DFT results

4H-SiC, O_C–As_Si, 4H polytype, charge +2, spin 1/2, on the hexagonal site of C and the quasi-cubic site of Si, about Cs symmetry, nucleus: C with 3 Si at 1.89 to 1.90 Å and 1 As at 1.90 Å, 1.9 Å from the atom with the most spin
functional: PBEsol on HSE06 geometries
isotropic ¹³C hyperfine coupling constant: 7.04 MHz
b(¹³C) (where A∥ = a + 2b): 8.41 MHz
spin-up minus spin-down electron count in the atom's Voronoi cell: 0.080 electrons

diamond (C), H_i–V_C, charge -2, spin 1/2, about Cs symmetry, nucleus: C with 3 C at 1.48 to 1.51 Å, with the most spin, mean of 2 alike
functional: DFT-HSE06
isotropic ¹³C hyperfine coupling constant: 195 MHz
b(¹³C) (where A∥ = a + 2b): 41.5 MHz
spin-up minus spin-down electron count in the atom's Voronoi cell: 0.370 electrons
N_s↑ − N_s↓ in the atom's PAW sphere: 0.034 electrons
N_p↑ − N_p↓ in the atom's PAW sphere: 0.230 electrons

alpha-quartz SiO2, Ga_Si–C_Si, charge 0, spin 1/2, about C1 symmetry, nucleus: C with 3 O at 1.23 to 1.31 Å, part of the defect, 2.56 Å from the atom with the most spin
functional: r2SCAN on HSE06 geometries
remark: in a test radical the isotropic part was over 25% off the all-electron value
isotropic ¹³C hyperfine coupling constant: -0.08 MHz
b(¹³C) (where A∥ = a + 2b): 0.94 MHz